| crystal | case | functional | remark | binding energy (positive if bound) relative to interstitial H 5.8 Å into the amorphous InGaZnO4 (Fermi level at the VBM of amorphous InGaZnO4) [eV] | binding energy (positive if bound) relative to interstitial H 5.8 Å into the amorphous InGaZnO4 (Fermi level at mid-gap of amorphous InGaZnO4) [eV] | binding energy (positive if bound) relative to interstitial H 5.8 Å into the amorphous InGaZnO4 (Fermi level at the CBM of amorphous InGaZnO4) [eV] |
|---|---|---|---|---|---|---|
| Sn on Ga's site with added H near the interface of amorphous HfO2 on amorphous InGaZnO4 | 2.9 Å into the amorphous InGaZnO4 from interface 1 | hybrid DFT (HSE06) | one site in one model; not checked against measurements | -0.23 | -0.23 | -0.23 |